DFT results

## YInAlN3 (Imm2)
PBEsol results
orientationally averaged effective hole mass (harmonic average): 0.456 m_0

## Cs2CdSe2O6 (R-3m), +0.75% biaxial strain in the (10-10) plane
PBE results
remark: doubtful
orientationally averaged effective hole mass (harmonic average): 6.055 m_0

## SnGe$_{2}$SiO$_{8}$ (Cmm2, no. 35), +1% (001) biaxial strain
vdW-DF-cx results
orientationally averaged effective hole mass (harmonic average): 1.440 m_0

## shcherbinaite (V$_{2}$O$_{5}$)
LDA results
remark: doubtful: it relaxed to a cell whose proportions differ from the given one's by over 8%
orientationally averaged effective hole mass (harmonic average): 1.774 m_0

## GeSc$_{2}$Se$_{2}$Te$_{2}$ (I$\bar{4}$m2, no. 119)
PBEsol results
remark: doubtful: the gap is so narrow that the bands may be inverted
orientationally averaged effective hole mass (harmonic average): 0.239 m_0

## Pb$_{2}$ZrHfO$_{6}$ (P4mm, no. 99)
PBEsol+U results
orientationally averaged effective hole mass (harmonic average): 0.614 m_0

## InGaS$_{2}$, 2D form, isotropic in-plane strain of -0.5%
PBEsol results
remark: doubtful
orientationally averaged effective hole mass (harmonic average): 2.417 m_0

## Ga$_{5}$Al$_{3}$N$_{8}$ (Cm, no. 8), +1.2% (001) biaxial strain
LDA results
orientationally averaged effective hole mass (harmonic average): 0.511 m_0

## AlSc$_{5}$GaN$_{7}$ (Cm, no. 8)
mBJ results
orientationally averaged effective hole mass (harmonic average): 0.576 m_0

## half-Heusler ZrCoBi
PBE results
orientationally averaged effective hole mass (harmonic average): 1.213 m_0

## K2CuAs (Cmcm), at 1.5 GPa
r2SCAN+D3(BJ) results
orientationally averaged effective hole mass (harmonic average): 2.035 m_0

## LuNbO$_{4}$ (P2$_{1}$, no. 4)
PBE results
remark: doubtful
orientationally averaged effective hole mass (harmonic average): 2.256 m_0

## Ba$_{2}$SrTi$_{3}$O$_{9}$ (Cmmm, no. 65), under 20 GPa
PW91 results
remark: doubtful
orientationally averaged effective hole mass (harmonic average): 1.080 m_0

## HfSiO$_{4}$ (F$\bar{4}$3m, no. 216), +2% (111) biaxial strain
PBE results
remark: doubtful
orientationally averaged effective hole mass (harmonic average): 1.957 m_0

## Na$_{3}$AsSe$_{3}$ (P2$_{1}$3, no. 198), +2.4% (001) biaxial strain
PBEsol results
remark: doubtful
orientationally averaged effective hole mass (harmonic average): 2.031 m_0

## Sb2O5 (P21/c)
PBEsol results
remark: doubtful
orientationally averaged effective hole mass (harmonic average): 0.854 m_0

## SnSiSe$_{4}$ (P2, no. 3)
PBE+D3 results
orientationally averaged effective hole mass (harmonic average): 0.963 m_0

## HfSi$_{3}$C$_{4}$ (P3m1, no. 156)
LAK results
orientationally averaged effective hole mass (harmonic average): 2.396 m_0

## Bi$_{2}$InGaO$_{6}$ (P$\bar{6}$m2, no. 187), under 3 GPa
PBE results
orientationally averaged effective hole mass (harmonic average): 1.333 m_0

## Sn$_{4}$S$_{5}$Se$_{3}$ (R3m, no. 160), uniaxial [1$\bar{1}$00] strain of -1.5%
PBEsol results
orientationally averaged effective hole mass (harmonic average): 0.622 m_0
strain energy: 1.208 meV per atom
longitudinal stress in uniaxial tension (+) or compression (−): -1.022 GPa

## RbGeBrI$_{2}$ (Cm, no. 8), uniaxial [001] strain of +1.2%
PBE+D3(BJ) results
orientationally averaged effective hole mass (harmonic average): 0.134 m_0

## LuScSi$_{2}$O$_{7}$ (C2/c, no. 15), ordered, space group C2, 33% unlike pairs
PBEsol results
orientationally averaged effective hole mass (harmonic average): 2.912 m_0

## HfSnSiGeO$_{8}$ (I$\bar{4}$m2, no. 119)
LDA results
orientationally averaged effective hole mass (harmonic average): 2.090 m_0

## Pb$_{5}$S$_{3}$Te$_{2}$ (R$\bar{3}$m, no. 166), +1.6% (0001) biaxial strain
PBEsol results
orientationally averaged effective hole mass (harmonic average): 0.119 m_0
strain energy: 3.208 meV per atom
⟨σ$_{∥}$⟩ (tension positive): 1.132 GPa

## cubic perovskite LaAlO$_{3}$, +1% (111) biaxial strain
PBE results
remark: doubtful
orientationally averaged effective hole mass (harmonic average): 0.863 m_0

## Sr$_{3}$Zr$_{2}$TiO$_{9}$ (Cmmm, no. 65)
PBEsol results
orientationally averaged effective hole mass (harmonic average): 1.396 m_0
G$_{VRH}$: 74.17 GPa
polycrystalline Young's modulus (Hill): 193.4 GPa
Poisson's ratio ν$_{H}$ in the Hill approximation: 0.303
polycrystalline longitudinal sound velocity: 7.054 km s⁻¹

## GeSi$_{2}$O$_{6}$ (C222, no. 21)
PBEsol results
remark: doubtful
orientationally averaged effective hole mass (harmonic average): 2.977 m_0

## AlB$_{4}$N$_{5}$ (R3m, no. 160)
PBEsol results
orientationally averaged effective hole mass (harmonic average): 0.969 m_0

## HfSi$_{7}$C$_{8}$ (P3m1, no. 156)
AM05 results
orientationally averaged effective hole mass (harmonic average): 0.825 m_0

## ZnHfO$_{3}$ (R3c, no. 161)
PW91 results
orientationally averaged effective hole mass (harmonic average): 2.703 m_0

## MoSeTe (P6$_{3}$mc, no. 186)
LAK results
orientationally averaged effective hole mass (harmonic average): 0.987 m_0

## HfGe$_{3}$O$_{8}$ (Immm, no. 71)
PBEsol results
orientationally averaged effective hole mass (harmonic average): 1.559 m_0